1. Y8BiSc7O24 (space group P-1): r2SCAN0 calculated band gap 5.30 eV
2. Fe2WO6 (space group P42/mnm): hybrid DFT (HSE06) calculated band gap 3.21 eV
3. ZrTeS (space group P21/m): hybrid DFT (HSE06) calculated band gap 0.19 eV
4. Cd4BeTe5 (space group I-4, No. 82): an optimally tuned hybrid with spin-orbit coupling calculated band gap 2.03 eV
5. ordered Bi2Te2.5S0.5 (space group R-3m, No. 166): HSE06+D3 calculated band gap 0.48 eV
6. Li2MgSiSe4 (space group Pmn21, No. 31): hybrid DFT (HSE06) calculated band gap 3.53 eV
7. LiH9C5O2 (space group P21/c, No. 14): hybrid DFT (HSE06) calculated band gap 7.08 eV
8. Zr7Rh3 (space group P63mc, No. 186): DFT (r2SCAN) calculated band gap 0.00 eV